Crystal & System & Theory & Remark & Core-level Cl 2p3/2 binding-energy shift (relative to Cl bonded to Hf in gaseous HfCl4) [eV] & Initial-state part of the Cl 2p3/2 shift (relative to Cl bonded to Hf in gaseous HfCl4) [eV] & Final-state (screening) part of the Cl 2p3/2 shift (relative to Cl bonded to Hf in gaseous HfCl4) [eV] \\
\hline
InGaZnO4 (amorphous, 6.9 surface OH per nm²) & Cl atom (in Cl3Hf; bonded to Hf, and to Ga of the surface) of the adsorbed product of the step O-H* + HfCl4 → O-HfCl3* + HCl, surface coverage 0.86 nm⁻² & r2SCAN ΔSCF on r2SCAN+rVV10 geometries & not checked against measurements; one small patch, and a learned potential made the glass; the surface is metastable, as it has a lower form; the product may have lower forms & -2.14 & -0.83 & -1.31 \\